First-principles data

Y2ScAlO6 [Cmc21]
functional: DFT-HSE06
calculated minimum direct band gap: 6.21 eV

GaSi2C4P [I-42m], (103) surface
functional: DFT-r2SCAN
γ_surf: 2.98 J/m^2

Sn2AlCuP4 [Pmn21]
functional: r2SCAN+rVV10
calculated minimum direct band gap: 0.80 eV

SrBe4O5 [Pmn21]
functional: DFT-r2SCAN
magnetization M: 0.00 μ_B/atom

Cu17Al16Si4O42 [Cm]
functional: r2SCAN+U+rVV10
remark: the magnetic order is undecided
magnetization M: 0.04 μ_B/atom

La2N3 [I-43d]
functional: DFT-r2SCAN
magnetization M: 0.00 μ_B/atom

hexagonal Nd2O3
functional: the free ion's multiplets
free-ion μ_eff of the f ion at 300 K: 3.7 μB

Pt8Fe [I4/mmm], neutral Fe vacancy defect, Fe-rich limit
functional: DFT-r2SCAN
defect formation enthalpy ΔHf: 2.09 eV

ReMo5AsTe7 [P1]
functional: DFT-r2SCAN
magnetization M: 0.00 μ_B/atom

TiSi2N4 [P63/mmc]
functional: DFT-r2SCAN
bulk elastic modulus: 103 GPa

Sr3AsN [Pnma]
functional: DFT-r2SCAN
formation energy from the elements: -1.10 eV atom⁻¹

orthorhombic-I HfO2, (211) slab
functional: DFT-r2SCAN
ionization potential (IP): 7.05 eV

Li2MgB4C4 [P21/m]
functional: r2SCAN+rVV10
volume: 8.6 A^3/atom

Si3C5 [I-42m]
functional: DFT-r2SCAN
donor level depth EC − ED (hydrogenic model): 59.8 meV
aB* of a hydrogen-like donor: 12.6 angstrom
effective static dielectric constant seen by a point charge: 9.4

Re6C2N [Cmcm], (001) slab
functional: DFT-r2SCAN
work function: 5.90 eV

HfScN2 [P4/nmm]
functional: DFT-r2SCAN
volume: 11.4 A^3/atom

Cd3B4O9 [Cmm2]
functional: DFT-HSE06
calculated bandgap: 4.26 eV

GaLuBaSe4 [Pnma]
functional: r2SCAN+rVV10
magnetization M: 0.00 μ_B/atom

LuFrO2 [R-3m], (0001) slab
functional: r2SCAN+rVV10
γ_surf: 0.31 J/m^2

Sn2Pt4Cs3 [Fmm2]
functional: r2SCAN+rVV10
calculated bandgap: 0.00 eV

Ga3CuNd2 [Imm2]
functional: DFT-r2SCAN
remark: 4f moments left out
magnetization M: 0.00 μ_B/atom

Al3Sr2O6 [I-43m], (211) slab
functional: DFT-r2SCAN
remark: may be polar
γ_surf: 1.24 J/m^2

HgReNbTi [P4/nmm]
functional: DFT-r2SCAN
magnetization M: 0.00 μ_B/atom

Ag31SbO16N16S8 [P1]
functional: r2SCAN, without spin-orbit coupling, over all directions
electron band mass: 1.00 m0

ordered In0.8Al0.2As [R3m]
functional: r2SCAN+rVV10
formation energy from the elements: -0.39 eV atom⁻¹

Sn8Ga7Ti20 [Cmcm]
functional: DFT-r2SCAN
formation energy from the elements: -0.47 eV atom⁻¹

VNa3O4 [Pmn21]
functional: DFT-r2SCAN
magnetization M: 0.00 μ_B/atom

Sn8In3Rh9K3 [R-3m], spin-paired calculation
functional: r2SCAN+rVV10
density: 7.24 g cm⁻³
atomization energy per atom: 4.36 eV atom⁻¹
electronic density of states at the Fermi level N(EF): 0.696 per eV per atom

Cu2HgSiSe4 [I-42m]
functional: DFT-r2SCAN
formation energy from the elements: -0.35 eV atom⁻¹

SrScS2 [R-3m]
functional: DFT-r2SCAN
E_surf for the lowest-energy termination of the most easily formed face: 0.54 J/m^2
electron work function for the energetically most favorable surface orientation and termination: 2.00 eV

Zn4PS2I [I-4]
functional: DFT-HSE06
magnetization M: 0.00 μ_B/atom

Mo3Ta4TiTe [P4/nmm], (001) slab
functional: rev-vdW-DF2
work function: 4.04 eV